[r2SCAN+rVV10] Ba4GeBi4 (space group No. 137): electrons per atom (filled shells, Ba 5p) = 6.0, band centre from the Fermi level (filled shells, Ba 5p) = -13.79 eV, electrons per atom (filled shells, Ge 4s) = 1.5, band centre from the Fermi level (filled shells, Ge 4s) = -8.83 eV, electrons per atom (filled shells, Ge 4p) = 2.8, electrons per atom (filled shells, Bi 6s) = 1.8
[hybrid DFT (HSE06)] K2SbClF6 (space group P1): calculated least direct gap = 3.94 eV, calculated band gap with spin-orbit coupling = 3.78 eV, calculated least direct gap with spin-orbit coupling = 3.92 eV